DFT results

Q: What does r²SCAN give for Ti5RhIr4 [#123]?
A: The ε′(633 nm) is 14 and the dielectric loss factor ε″ at 633 nm wavelength is 25.

Q: What does r²SCAN give for SrCaPdO3 [Imm2]?
A: The zz component of the Sr electric-field-gradient tensor in its principal axis system is 3.13 ×10²¹ V/m², the asymmetry parameter η of the Sr EFG tensor is 0.05, the modulus of the strontium nuclear quadrupole coupling e²Qq/h is 23.1 MHz, the highest NQR transition frequency for Sr is 3.85 MHz, the zz component of the Ca electric-field-gradient tensor in its principal axis system is 1.74 ×10²¹ V/m² and the asymmetry parameter η of the Ca EFG tensor is 0.80.

Q: What does r²SCAN give for Y5In2Si2 [Cmce]?
A: The shortest Si–Si bond length is 2.62 angstrom, the nearest-neighbour Y–Si distance is 2.93 angstrom and the nearest-neighbour Y–In distance is 3.13 angstrom.

Task: estimate the r²SCAN result for HfZr2B6 [#191].
Answer: mean ε2 over 800–2500 nm (interband only, no Drude term) 25

Q: What does r²SCAN give for CuAg2Zn3 [#65]?
A: The ⟨q_Bader⟩(Cu) is -0.19 e, the ⟨q_Bader⟩(Ag) is -0.29 e and the ⟨q_Bader⟩(Zn) is 0.25 e.

Task: estimate the r2SCAN+U result for Y3Fe4CmO12 [Pm].
Answer: Cm magnetic moment 6.35 Bohr magnetons

Task: estimate the r²SCAN result for Mn4FeGe3 [#162].
Answer: Ge 4p electron count per atom (filled states) 3.3 and normalized first moment of the occupied Ge 4p projected density of states about EF -4.25 eV

Task: estimate the r²SCAN result for Sm2NiGa9Ge2 [P4/nmm].
Answer: ε′(633 nm) -4.6 and dielectric loss factor ε″ at 633 nm wavelength 33

Task: estimate the r²SCAN result for Na2TaVSe4 [#187].
Answer: largest local spin moment inside an integration sphere 1.70 Bohr magnetons

Q: What does r²SCAN give for PdAuGa2 [#11]?
A: The ⟨q_Bader⟩(Pd) is -0.43 e, the ⟨q_Bader⟩(Au) is -0.63 e and the ⟨q_Bader⟩(Ga) is 0.53 e.

Q: What does r²SCAN give for Bi2MgSnO6 [#14]?
A: The calculated Eg is 3.4 eV.

Q: What does r²SCAN give for Na4ReN3 [Cc]?
A: The C46 is 7.3 GPa.

Q: What does r²SCAN give for Sc2NbPd9 [P4/mmm]?
A: The PDOS(EF) of scandium 3d orbitals per eV per atom of Sc is 0.15, the PDOS(EF) of niobium 4d orbitals per eV per atom of Nb is 0.39 and the PDOS(EF) of palladium 4d orbitals per eV per atom of Pd is 0.050.

Task: estimate the r²SCAN result for Tl2CrTi2S6 [#2].
Answer: occupied Ti 3d band center relative to the valence band maximum -3.18 eV, S 3p electron count per atom (filled states) 4.7 and occupied S 3p band center relative to the valence band maximum -3.47 eV

Q: What does r2SCAN+rVV10 shifted to the HSE06 gap give for K4CuAgAs2 [#12]?
A: The n(0) is 2.52, the electronic contribution to the dielectric constant is 6.37, the 589 nm refractive index is 3.07, the long-wavelength refractive-index anisotropy is 0.423, the birefringence Δn at 589 nm is 0.842 and the E_onset (direct absorption, α = 1/μm) is 2.23 eV.

Task: estimate the r²SCAN result for SrAu2Ga2 [#139].
Answer: heat of formation -0.6 eV atom⁻¹